Mo–(cyclic CCHCHCHCH) fragment on the Mo(321) surface was studied in rev-vdW-DF2, where its shortest Mo(adsorbate)–Mo(surface) bond length equals 2.44 Å, its nearest surface Mo distance from adsorbate C equals 2.15 Å, its nearest surface Mo distance from adsorbate H equals 2.10 Å, its longest carbon-carbon bond length in the adsorbate equals 1.55 Å, its C–H bond length in the adsorbate equals 1.14 Å and its longest molybdenum-carbon bond length in the adsorbate equals 2.50 Å.

Within PBE0-D3(BJ)/SMD//B3LYP-D4 with 12 explicit outer waters, the aqueous equilibrium [Ca(H2O)8]²⁺ + C6H5O7³⁻ ⇌ [Ca(C6H5O7)(H2O)5]⁻ + 3 H2O (ligand, in any protonation state: citrate) (remark: the same calculation in ωB97M-V/SMD missed its lab check; the method's mean absolute error on like measurements is 2.2 log units) is found to have a log10 of the complex formation constant at 25 °C of 11.3.